freestanding (011)-oriented ZrO2 thin film 6 cation layers thick, cut from the ferroelectric orthorhombic Pca2_1 phase, polar axis c, with 3 H2O taken up on each face and 1 × (H⁺ taken off on the positive face and H⁺ added on the negative face) per 38 Å² cell
functional: r2SCAN+rVV10
remark: not checked against measurements
surface excess stress parallel to the cell edge of length 5.27 Å (positive values indicate tension): -0.27 N/m
diagonal component of the surface stress tensor perpendicular to the 5.27 Å lattice vector (tension taken as positive): 1.17 N/m
absolute off-diagonal component of the surface stress tensor, with one axis along the 5.27 Å cell edge: 0.12 N/m